DFT results

1. amorphous oxide with a metal composition of In:Ga:Zn = 10:1:1, O atom (bonded to 3 In and 1 Zn at 2.08 to 2.34 Å), quenched structure 3, no defects: DFT-r2SCAN (remark: such values missed their lab check; a learned potential made the glass) ¹⁷O NMR quadrupolar coupling parameter C_Q 2.85 MHz, asymmetry parameter η of the electric field gradient tensor 0.61
2. one arsenic atom incorporated substitutionally on the silicon sublattice of TiSi2 (C54 phase) 4.6 Å below the Si/Ti-terminated (131) surface, a < b < c setting: RPBE on rescaled rev-vdW-DF2 geometries (remark: the same calculation in rev-vdW-DF2 missed its lab check on pure metals) substitution energy of As for Si (As referenced to gas-phase AsH3 minus 3/2 H2, Si to solid Si) -0.33 eV
3. isolated neutral Al–Sn diatomic system, lowest state found, a positive value means Sn is the positive end of the dipole: scalar-relativistic r2SCAN net electric dipole at a pair distance of 2 Å -1.00 D, net electric dipole at a pair distance of 2.2 Å -0.34 D, net electric dipole at a pair distance of 2.4 Å -0.51 D
4. SiHMe3 adsorbed on Si(111), with one H on each top Si atom, intact molecule, surface coverage 0.87 nm^-2: r2SCAN+rVV10 minimum nonbonded H(ads)···H(surf) distance 2.46 Å